When the band of the antisymmetric deformation of CH3 bonded to N (mixed with the umbrella of CH3 bonded to N; 12 modes per cell) at the reacting site after the step La-O-H* + Hf(NMe2)4 → La-O-Hf(NMe2)3* + HNMe2 (earlier: LaCp3 binds at O-H and loses Cp as CpH, then H2O replaces the grafted group's Cp with OH, releasing CpH (twice)) on SiO2(101) (α-cristobalite, 4.9 single silanols/nm²) (lateral cell size 1.6 nm²) is calculated with GGA-PBEsol (remark: not checked against measurements; another conformer than in r2SCAN+rVV10; other bonds also changed, which the equation doesn't show; the product may have lower forms), the out-of-plane IR intensity per cell is 25 km/mol.